r2SCAN+U+rVV10 predicts that KCrBrCl2 (space group P4/mmm, #123) has a ρλ along the worst axis of 55.1 ×10⁻¹⁶ Ω m² and a current spin polarisation P of 100 %.